First-principles data

At the r2SCAN+rVV10 level, the reaction N-H* + AlMe3 → N-AlMe2* + CH4 (first ligand exchange) on Si(100)-(2×1), with one NH2 and one H on each dimer, and every NH2 on the same side of the row (1.18 nm² cell) shows an outward dipole moment of the cell at the transition state relative to the unreacted surface of -0.08 e Å, a Hirshfeld partial charge of the reacting N at the TS of -0.30 e, a Hirshfeld partial charge of the reacting H at the TS of 0.06 e, a Hirshfeld partial charge of the reacting Al at the TS of 0.46 e, a Hirshfeld partial charge of the reacting C at the TS of -0.21 e and an outward dipole of the supercell after the reaction and removal of any gaseous by-product, minus that of the pre-reaction surface of 0.18 e Å.